Simulation summary

Ru₇Si₈ (P1) by r2SCAN -> energy relative to the most stable decomposition products 75 meV per atom, cohesion energy 5.99 eV per atom, density of states at the Fermi energy 0.53 per eV per atom
ZnNi2GeO5 (Imma) by r2SCAN+U -> energy relative to the most stable decomposition products 30 meV per atom
AlSi₃N₅ (P2₁/m) by r2SCAN -> energy relative to the most stable decomposition products 58 meV per atom
Ni₂Au (P-3) by r2SCAN -> energy relative to the most stable decomposition products 24 meV per atom
LuFe2GeC (Cmcm) by r2SCAN -> energy relative to the most stable decomposition products 22 meV per atom, density of states at the Fermi energy 0.26 per eV per atom
Mo₇C₂ (Cmc2₁) by r2SCAN -> energy relative to the most stable decomposition products 97 meV per atom, cohesion energy 6.06 eV per atom, density of states at the Fermi energy 0.60 per eV per atom
NiFe₂SiO₆ (P-1) by r2SCAN+U -> energy relative to the most stable decomposition products 45 meV per atom
lanthanum oxyselenide (I4/mmm) by r2SCAN+rVV10 -> energy relative to the most stable decomposition products -114 meV per atom
YIn₄N₅ (Cmc2₁) by r2SCAN -> energy relative to the most stable decomposition products 55 meV per atom
Cu2O(SO4) (C2/c) by r2SCAN+U -> energy relative to the most stable decomposition products 42 meV per atom
Mn₄GaGe₃ (R3) by r2SCAN -> energy relative to the most stable decomposition products 90 meV per atom, density of states at the Fermi energy 0.56 per eV per atom
Ni₂WO₅ (Cc) by r2SCAN+U -> energy relative to the most stable decomposition products 95 meV per atom